Mg2GeO4 (Cmc21) (at p = 5 GPa) was studied in HSE06 hybrid DFT, where its calculated band gap equals 5.62 eV. In experiments on Mg2GeO4 (spinel, Fd-3m), the optical gap is 5.1 eV (film, spectroscopic ellipsometry). Within DD-r2SCANH, Ag3TeF (R3) is found to have a calculated band gap of 1.32 eV. W3Se2Te4 (P-6m2) was studied in HSE06 hybrid DFT, where its calculated band gap equals 0.63 eV. Within DFT (PBEsol), NbNaO3 (R3c) is found to have a calculated band gap of 2.73 eV. When NbNaO3 (Pbcm) is measured, the band gap is 3.4 eV (approximate typical value). As4SeS3Cl4 (Cm) was studied in DD-RSH-CAM, where its calculated band gap equals 2.36 eV. Within PBE0@PBE, vacancy-ordered double perovskite SnRb2Br6 is found to have a calculated band gap of 3.05 eV. Ti2CaS5 (C2) was studied in HSE06 hybrid DFT, where its calculated band gap equals 0.86 eV. Within HSEsol, Cd3MgS4 (P3m1) (+3% strain along the [0001] axis, no transverse cell relaxation) is found to have a calculated band gap of 2.32 eV. Within HSE06 hybrid DFT, Sc2S2Se (Immm) (uniaxially strained by -1% along [001]) is found to have a calculated band gap of 2.14 eV. Within HSE06 hybrid DFT, SnCdRb2Br6 (R3) is found to have a calculated band gap of 2.27 eV. Within M05, Al6PAs2Sb3 (P3m1) ((0001) in-plane biaxial strain of -1.5%) is found to have a calculated band gap of 1.65 eV. Within DFT (PBEsol), AlIn2Sc2N5 (R-3m) is found to have a calculated band gap of 1.35 eV. Within r2SCAN-L, Sr2OTe (P4/nmm) is found to have a calculated band gap of 2.24 eV. AlZr (Pnma) was studied in HSE12s, where its calculated band gap equals 0.00 eV. Experimentally, AlZr (Cmcm) has a band gap of 0 eV (metallic, no gap). Fe4SbAs (Imma) was studied in vdW-DF2, where its calculated band gap equals 0.00 eV. Within r2SCAN meta-GGA, Al2Ga4Sb3P3 (P3m1) is found to have a calculated band gap of 0.00 eV. Within TPSSh, PdRaO3 (P63mc) is found to have a calculated band gap of 2.61 eV. Within r2SCANh, CdZnO2 (P-4m2) (on the lattice of MgZnO2) is found to have a calculated band gap of 1.27 eV. Within r2SCANh, InZn2AgO4 (I-42m) (uniaxially strained by -2% along [110]) is found to have a calculated band gap of 0.87 eV. Within HSE06 hybrid DFT, CuAlS2 (P-4m2) is found to have a calculated band gap of 2.80 eV. Experimentally, CuAlS2 (chalcopyrite, I-42d) has a band gap of 3.5 eV. AlSb (F-43m) (at 1 GPa) was studied in PBEsol+D3(BJ), where its calculated band gap equals 1.05 eV. In experiments on AlSb (zincblende, F-43m) at ambient pressure, the band gap is 1.6 eV (0 K). CdZn2BeTe4 (P-42m) was studied in TM, where its calculated band gap equals 1.65 eV. AgLi2AsS4 (I-42m) ((100) in-plane biaxial strain of +4.5%) was studied in HSE06 hybrid DFT, where its calculated band gap equals 2.53 eV. Within DFT (PBEsol), AlPtNb6 (Pm-3) is found to have a calculated band gap of 0.00 eV. MgZnPbSnS4 (P2/m) was studied in PBEsol0, where its calculated band gap equals 0.97 eV. Within r2SCAN0, anatase HfO2 (I41/amd) is found to have a calculated band gap of 7.30 eV. Measurements on HfO2 (monoclinic, P21/c) find a band gap of 5.8 eV. Within HSE06 hybrid DFT, Al6NP5 (P3m1) is found to have a calculated band gap of 1.48 eV. Within HSE06 hybrid DFT, Au2CdF8 (C2/m) (cell parameters taken from MgAu2F8) is found to have a calculated band gap of 3.73 eV. Ra3BaF8 (Pm-3m) was studied in PBE0-1/3+SOC, where its calculated band gap equals 9.30 eV. Within DFT (PBEsol), Nb2CoSi2 (Immm) is found to have a calculated band gap of 0.00 eV. Within DFT (PBEsol), TiHf2SiO8 (I-4m2) is found to have a calculated band gap of 3.80 eV. NiRh2MgC (P4/mmm) was studied in DFT-LDA, where its calculated band gap equals 0.00 eV.